Crystal & Symmetry & Method & Net magnetic moment [μB/atom] \\
\hline
tetragonal AgPt$_{2}$V & P4/mmm & r2SCAN meta-GGA & 0.0 \\